At the DFT-HSE06 level, trigonal Sr2TiMnSe6 (P-3m1, trigonal) shows a DOS within ~0.4 eV of EF of 0.234 states/eV per atom, a spin polarization near the Fermi level of 46.57 % and a maximum site-projected spin moment of 3.570 μ_B.

According to DFT-PBEsol, TaRhNiZn (I-4m2) has a B0 of 226 GPa.